Computed values

Crystal	Space group	Case	Functional	Surface energy σ [J/m^2]
ScMo3 intermetallic	P3m1	(01-12) surface	r2SCAN meta-GGA	2.45